- Ga4C2SSe in I-4: PET-OMAD-S (machine-learned potential) lowest zone-centre optic mode frequency (negative when imaginary) 104.1 1/cm
- KNa4CuO2Se in P4/mmm, +3% uniaxial strain along [001]: r²SCAN lowest zone-centre optic mode frequency (negative when imaginary) 70.63 1/cm, ε∞ (isotropic average) 3.334, directionally averaged long-wavelength refractive index 1.826